Ba4PtP2 in I-42d, temperature: 600, bands: hse06, carriers: electrons, doping: 19
functional: AMSET without the carriers' screening of phonons (r2SCAN's bands fitted to HSE06's, with spin-orbit coupling)
S (AMSET, ne = 10¹⁹ cm⁻³, T = 600 K): -376 uV/K
AMSET-calculated power factor (PF) at 600 K, maximised over electron concentration: 9.9 μW/(cm K²)
n-type PF_max at 600 K (AMSET, best axis): 25.6 μW/(cm K²)
best-to-worst-axis S²σ ratio at 600 K from AMSET, at the electron concentration that maximizes the best-axis S²σ: 12.5
peak dimensionless figure of merit for electron carriers at 600 K with an assumed phonon thermal conductivity κph: 0.44

CaPb4Se5 in I4/m, temperature: 600, bands: hse06, carriers: electrons, doping: 19
functional: AMSET without the carriers' screening of phonons (r2SCAN's bands fitted to HSE06's, with spin-orbit coupling)
S (AMSET, ne = 10¹⁹ cm⁻³, T = 600 K): -326 uV/K
AMSET-calculated power factor (PF) at 600 K, maximised over electron concentration: 15.1 μW/(cm K²)
n-type PF_max at 600 K (AMSET, best axis): 24.3 μW/(cm K²)
best-to-worst-axis S²σ ratio at 600 K from AMSET, at the electron concentration that maximizes the best-axis S²σ: 2.3
peak dimensionless figure of merit for electron carriers at 600 K with an assumed phonon thermal conductivity κph: 0.62

CuAu2TaTe4 in P-42m, temperature: 600, bands: hse06, carriers: electrons, doping: 19
functional: AMSET without the carriers' screening of phonons (r2SCAN's bands fitted to HSE06's, with spin-orbit coupling)
S (AMSET, ne = 10¹⁹ cm⁻³, T = 600 K): -493 uV/K
AMSET-calculated power factor (PF) at 600 K, maximised over electron concentration: 22.4 μW/(cm K²)
n-type PF_max at 600 K (AMSET, best axis): 37.0 μW/(cm K²)
best-to-worst-axis S²σ ratio at 600 K from AMSET, at the electron concentration that maximizes the best-axis S²σ: 2.5
peak dimensionless figure of merit for electron carriers at 600 K with an assumed phonon thermal conductivity κph: 0.96

Cu3Au3Ta2Te8 in R3m, temperature: 600, bands: hse06, carriers: electrons, doping: 19
functional: AMSET without the carriers' screening of phonons (r2SCAN's bands fitted to HSE06's, with spin-orbit coupling)
S (AMSET, ne = 10¹⁹ cm⁻³, T = 600 K): -497 uV/K
n-type PF_max at 600 K (AMSET, best axis): 17.0 μW/(cm K²)
best-to-worst-axis S²σ ratio at 600 K from AMSET, at the electron concentration that maximizes the best-axis S²σ: 1.3
peak dimensionless figure of merit for electron carriers at 600 K with an assumed phonon thermal conductivity κph: 0.73

α-SnSe in Pnma, temperature: 600, bands: hse06, carriers: electrons, doping: 19
functional: AMSET without the carriers' screening of phonons (r2SCAN's bands fitted to HSE06's, with spin-orbit coupling)
S (AMSET, ne = 10¹⁹ cm⁻³, T = 600 K): -209 uV/K
AMSET-calculated power factor (PF) at 600 K, maximised over electron concentration: 12.9 μW/(cm K²)
n-type PF_max at 600 K (AMSET, best axis): 16.0 μW/(cm K²)
best-to-worst-axis S²σ ratio at 600 K from AMSET, at the electron concentration that maximizes the best-axis S²σ: 1.8
peak dimensionless figure of merit for electron carriers at 600 K with an assumed phonon thermal conductivity κph: 0.51

ordered W0.75Mo0.25Se2 in P-6m2
functional: AMSET without the carriers' screening of phonons (r2SCAN's bands fitted to HSE06's, with spin-orbit coupling)
S (AMSET, ne = 10¹⁹ cm⁻³, T = 600 K): -488 uV/K
intrinsic electron–polar-phonon scattering rate at 600 K: 4.4 per ps

BaMgHgSb2 in Pnma, temperature: 600, bands: hse06, carriers: electrons, doping: 19
functional: AMSET without the carriers' screening of phonons (r2SCAN's bands fitted to HSE06's, with spin-orbit coupling)
S (AMSET, ne = 10¹⁹ cm⁻³, T = 600 K): -333 uV/K
AMSET-calculated power factor (PF) at 600 K, maximised over electron concentration: 18.7 μW/(cm K²)
n-type PF_max at 600 K (AMSET, best axis): 25.5 μW/(cm K²)
best-to-worst-axis S²σ ratio at 600 K from AMSET, at the electron concentration that maximizes the best-axis S²σ: 1.8
peak dimensionless figure of merit for electron carriers at 600 K with an assumed phonon thermal conductivity κph: 0.68